DFT results

LaScAl$_2$O$_6$ in Imm2 by WC -> m$_e$* 1.58 m₀
beta-Sn$_3$N$_4$ in P6$_3$/m, started as P63/m by DFT (PBEsol) -> volume 17 Å³/atom
Co2PdNiGe4 in Pm, +2% uniaxial strain along [010] by DFT (PBEsol) -> volume 14 Å³/atom
Al$_5$Sb$_4$As in I$\bar{4}$ by r2SCAN meta-GGA (remark: without LO-TO splitting) -> highest-frequency Γ mode without LO–TO splitting 328 cm⁻¹
YCuS2O8 in Amm2 by MACE-MPA-0 (machine-learned potential) (remark: doubtful: it relaxed to a cell whose proportions differ from the given one's by over 8%) -> lowest zone-centre optic mode frequency (negative when imaginary) 23.06 cm⁻¹
NaBiS$_2$ in R$\bar{3}$m, at 4.5 GPa by MACE-MPA-0 (machine-learned potential) -> incompressibility 60 GPa
Mo3 Re1 S8 in Imm2, at p = 2 GPa by PBE+D3(BJ) -> N(E) within ~0.4 eV of E$_F$ 0.241 states/eV per atom
BaCaCr$_2$O$_6$ in P4/mmm, -3% biaxial strain in the (001) plane, other dimensions held by DFT (PBEsol) (remark: not the ground state; doubtful) -> net spin moment 0.3 μB per atom